Simulation summary

KTlPb2Br6 in R3, Bi substituting for Pb (site 1 of 2), 1 in 6 / r2SCAN / net μ_spin per cell 1 μ_B / largest local spin magnetic moment μ_spin 0.403 μ_B
HfGeO4 in C2/c, Ag substituting for Hf, 1 in 4 / r2SCAN / net μ_spin per cell 1.001 μ_B / largest local spin magnetic moment μ_spin 0.321 μ_B
Cr₃KO₈ in P1̄, neutral oxygen self-interstitial, 36-atom supercell / optB88-vdW / net μ_spin per cell 9 μ_B / largest local spin magnetic moment μ_spin 2.482 μ_B
h-BN in P6₃/mmc, cobalt-for-boron substitution, on 1 of 24 sublattice sites / optB86b-vdW+U / net μ_spin per cell 2 μ_B / largest local spin magnetic moment μ_spin 1.998 μ_B
ordered Ga₀.₁₂₅Al₀.₈₇₅N in Fmm2, neutral aluminum-site vacancy (site 2 of 4), 48-atom supercell / PBEsol (remark: doubtful: the moment doesn't fit the electron count, so bands are partly filled on this k-mesh) / net μ_spin per cell 0.893 μ_B / largest local spin magnetic moment μ_spin 0.113 μ_B
BaCu2O2 in I41/amd, P substituting for O, 1 in 12 / r2SCAN / net μ_spin per cell 1 μ_B / largest local spin magnetic moment μ_spin 0.215 μ_B
ReCoSr₂O₆ in I4/m, neutral strontium-site vacancy, 30-atom supercell / PBEsol / net μ_spin per cell 8 μ_B / largest local spin magnetic moment μ_spin 2.499 μ_B
MnCoCa₃O₆ in R3̄c, neutral oxygen-site vacancy, 44-atom supercell / r2SCAN / net μ_spin per cell 24 μ_B / largest local spin magnetic moment μ_spin 3.069 μ_B
NpSi₃ in P4/mmm, neutral silicon-site vacancy (site 2 of 2), 32-atom supercell / MS-B86bl (remark: doubtful) / net μ_spin per cell 1.591 μ_B
TaRbSBr₄ in C2, neutral bromine-site vacancy (3-fold site), 28-atom supercell / r2SCAN / net μ_spin per cell 1 μ_B / largest local spin magnetic moment μ_spin 0.372 μ_B
2H-CuScO₂, chromium-for-scandium substitution, with 12.5% chromium / PBEsol / net μ_spin per cell 3 μ_B / largest local spin magnetic moment μ_spin 2.787 μ_B
Zn₃Mg₃Se₄Te₂ in P3m1, antimony-for-tellurium substitution (site 1 of 2), on 1 of 6 sublattice sites / LDA (remark: doubtful: the moment doesn't fit the electron count, so bands are partly filled on this k-mesh) / net μ_spin per cell 0.527 μ_B / largest local spin magnetic moment μ_spin 0.215 μ_B
cubic Y2O3 in Ia-3, W substituting for Y (site 2 of 2), 1 in 16 / PBEsol+SOC / net μ_spin per cell 2.933 μ_B / maximum on-site orbital magnetic moment (absolute value) 0.283 μ_B
ordered InSe₀.₇₅S₀.₂₅ in Pmm2, tin-for-indium substitution (site 4 of 4), on 1 of 16 sublattice sites / SOGGA (remark: doubtful: the moment doesn't fit the electron count, so bands are partly filled on this k-mesh) / net μ_spin per cell 0.556 μ_B / largest local spin magnetic moment μ_spin 0.090 μ_B
vacancy-ordered double perovskite K2TiCl6 in Fm-3m, neutral Cl vacancy, 36-atom cell / PBEsol / net μ_spin per cell 1 μ_B / largest local spin magnetic moment μ_spin 0.245 μ_B
HSbS₂ in P1̄, neutral antisite antimony on the sulfur sublattice (next to 1 H), 32-atom supercell / LDA (remark: doubtful) / net μ_spin per cell 0.266 μ_B / largest local spin magnetic moment μ_spin 0.046 μ_B